{"formula": "bare Mo(110)", "case": "reaction Mo(PhEt)2 → C16H19Mo* + H* (by C-H scission; Mo(PhEt)2 = bis(ethylbenzene)molybdenum), 1.12 nm² cell", "xc": "RPBE//r2SCAN+rVV10", "remark": "r2SCAN+rVV10 missed its lab check on barriers; a lower path may exist; crowded by its periodic images; the adsorbed molecule has a nearly broken bond", "Ea from the adsorbed state [eV]": 0.13}
{"formula": "Ti-doped t-ZrO₂ (P42/nmc, 6.25% Ti on cation sites)", "case": "clamped to the polar phase's (001) plane at -3% biaxial strain, in its own lowest orientation, one quasi-random Zr30Ti2O64 cell", "xc": "r2SCAN+rVV10", "⟨Z*⟩ of Ti [e]": 5.19, "⟨Z*⟩ of Zr [e]": 5.46, "⟨Z*⟩ of O [e]": -2.72}
{"formula": "Rh(111)-mediated conversion of Rh(acac)(CO)* to Rh(CO)* and acac*", "case": "acac: acetylacetonate", "xc": "harmonic transition-state theory on optB88-vdW//rev-vdW-DF2", "remark": "the same calculation in rev-vdW-DF2 missed its lab check on barriers", "log10 of the forward rate constant in s⁻¹ at 200 °C": 4.0, "log10 of the forward rate constant in s⁻¹ at 300 °C": 5.7, "log10 of the forward rate constant in s⁻¹ at 400 °C": 6.9, "log₁₀(k_−1/s⁻¹), reverse step, per site with θ = 1 for each reacting adsorbate, T = 300 °C": 10.7}
{"formula": "zinc-blende GaP", "sg": "F-43m", "case": "interstitial P, charge 0, spin 1/2, about Cs symmetry, nucleus: P with 1 P at 2.10 Å and 3 Ga at 2.31 to 2.41 Å, 2.1 Å from the atom with the most spin", "xc": "HSE06", "remark": "the isotropic part lacks core polarization", "isotropic component of the phosphorus-31 hyperfine tensor [MHz]": 6.06, "axial hyperfine parameter b of phosphorus-31 (with A∥ = a + 2b) [MHz]": 53.2}
{"formula": "Si(100)-(2×1), with one H on each dimer atom", "case": "butylphosphonic acid adsorbed, 1.18 nm² cell, gas at 10 Pa", "xc": "transition-state theory on rev-vdW-DF2//r2SCAN+rVV10", "remark": "not checked against measurements", "log10 θeq of the intact molecule at 250 °C, neglecting reactions": -9.0}
{"formula": "a-Si₃N₄ with an areal density of 4.3 per nm² for NH₂ and 4.3 per nm² for NH", "case": "reaction N-H* + MoCl5 → N-MoCl4* + HCl at a full inhibitor layer of butylamine (bound by BuNH2 → C4H11N*; 1.7 per nm²), 1.16 nm² cell, gas at 10 Pa", "xc": "transition-state theory on optB88-vdW//r2SCAN+rVV10", "remark": "not checked against measurements; its edge-sharing tetrahedra may be unusually reactive; one patch of a glass that a learned potential made; the separated products may be too high; the slab has a lower form; with estimated vibrations", "400 °C desorption rate constant of the gaseous product, as log10(k/s⁻¹)": 12.6}
{"formula": "In-Ga-Zn oxide (amorphous, 1:1:4 metal atomic ratio)", "case": "O atom (bonded to 1 Ga and 3 Zn; 3.67 Å from the defect) at an O vacancy holding one H (charge -1; as H on metal; the missing O was bonded to 1 In and 3 Zn; nearest metals Ga at 1.5 Å, In at 1.8 Å, Zn at 2.5 Å, Zn at 2.6 Å and Zn at 3.3 Å)", "xc": "r²SCAN", "remark": "not checked against measurements; a learned potential made the glass; metals trap two of the electrons, and in HSE06 such forms are almost never as stable as charge +1; without the cell's charged background, about 0.2 eV higher per unit of positive charge; with the core hole its sign may differ", "O 1s BE shift (initial state only) vs. mean O BE of the defect-free film [eV]": -0.84, "initial-state ΔBE(O 1s) vs. the same atom without the defect [eV]": -0.45}
{"formula": "anatase TiO₂ co-doped with 1 In substituting for Ti and 1 interstitial Li per 8 formula units", "case": "lowest arrangement found, stress-free, space group Cm, the ideal anatase cell's axes a ≤ b, single domain at 0 K and fixed strain", "xc": "r2SCAN+rVV10 with PBEsol's Born charges and ε∞", "remark": "this method missed its lab check; functionals disagree over twofold along one direction; the cell is polar, so this may be a frozen ferroelectric's response", "mean zero-frequency dielectric permittivity ε(0)": 68.6, "εa(0)": 54.1, "static relative permittivity along the b axis": 124, "c-axis static dielectric constant": 27.3}
{"formula": "diffusion of the Al vacancy along the Σ3 (112)[1-10] symmetric tilt grain boundary in CsCl-type RhAl", "xc": "r²SCAN", "remark": "not checked against measurements", "ΔE_seg (reference: same defect in bulk RhAl, negative = segregation favored) [eV]": 0.20}
{"formula": "beta-Ga2O3", "sg": "C2/m", "case": "H on O's site, threefold (two tetrahedral Ga neighbors) O site, charge +1", "xc": "r²SCAN", "H–Ga distance to the 2 nearest Ga neighbors [angstrom]": 1.73, "harmonic hydrogen–gallium stretch constant for the 2 closest gallium atoms [eV/Å²]": 3.0, "d(H–Ga) for the 3rd nearest Ga atom [angstrom]": 2.47, "k_stretch(H–Ga) for the 3rd nearest Ga [eV/Å²]": -0.8}
{"formula": "the reaction Ru(PhEt)(chd)* + O* → Ru(cyclo[CH2CHCHCHCHCH])(PhEt)* + OH* on Ru(10-15)", "case": "PhEt: ethylbenzene, chd: 1,3-cyclohexadiene", "xc": "optB88-vdW//rev-vdW-DF2", "remark": "this method puts whole depositions too far uphill; a bond is so stretched that an adsorbate may be little more than its pieces", "reaction energy for separately adsorbed reactants and products [eV]": 0.05}
{"formula": "unsupported 8-cation-layer slab model of the (011̄2) surface of α-Al₂O₃ (corundum, R3̄c)", "case": "indexed on a 4.8 × 4.8 × 13.0 Å cell, with 1 × (O added as a peroxide) on each face per 24 Å² cell", "xc": "r2SCAN+rVV10", "remark": "not checked against measurements", "separation of cation layers 1 and 2 (layer 1 outermost, mean of the two faces) [angstrom]": 1.384, "separation of cation layers 2 and 3 (layer 1 outermost, mean of the two faces) [angstrom]": 2.077, "separation of cation layers 3 and 4 (layer 1 outermost, mean of the two faces) [angstrom]": 1.411, "separation of cation layers 4 and 5 (layer 1 outermost, mean of the two faces) [angstrom]": 2.058}
{"formula": "Si₂Cl₆ on the bare surface of amorphous InGaZnO₄", "case": "coverage 0.86 per nm², intact", "xc": "ωB97M-V//r2SCAN+rVV10", "remark": "not checked against measurements; one small patch, and a learned potential made the glass; at best metastable, as a reacted form is lower in r2SCAN+rVV10", "adsorption energy E_ads (negative = exothermic) [eV]": -2.13}
{"formula": "adsorption system of XeF₂ on hydroxylated TiO₂(001) (anatase), 4.7 terminal OH nm^-2", "case": "coverage 0.78 per nm², intact", "xc": "r2SCAN+rVV10", "remark": "the real surface's reconstruction is left out; at best metastable, as a reacted form is lower in r2SCAN+rVV10", "total Bader charge summed over the adsorbate atoms, net of nuclear charge [e]": 0.01, "vacuum level shift ΔE_vac due to adsorption [eV]": -0.25}
{"formula": "hydroxylated (1̄11) surface of monoclinic HfO₂, bearing 2.3 terminal and 2.3 bridging OH groups per square nanometre", "case": "reaction O-H* + Hf(MeCp)2Me(OMe) → O-Hf(MeCp)Me(OMe)* + MeCpH (first ligand exchange), 1.31 nm² cell", "xc": "ωB97M-V//r2SCAN+rVV10", "remark": "r2SCAN+rVV10 missed its lab check on barriers; a higher saddle may lie on the way; crowded by its periodic images", "activation barrier from the adsorbed state [eV]": 1.54, "transition-state energy relative to the separated reactants [eV]": -0.14, "reverse barrier from the adsorbed products [eV]": 2.19, "overall energy barrier including desorption (largest rise from any state to a later one) [eV]": 1.54}
{"formula": "gaseous PtCl2(CO)", "case": "name: carbonyldichloroplatinum", "xc": "r2SCAN-D4//ωB97X-D3(BJ)", "remark": "not checked against measurements", "ionization energy without geometry relaxation [eV]": 9.60, "ionization energy (adiabatic) [eV]": 9.56, "vertical electron affinity [eV]": 2.44, "adiabatic electron affinity Eea [eV]": 3.19, "anion vertical electron detachment energy (VEDE) [eV]": 3.69}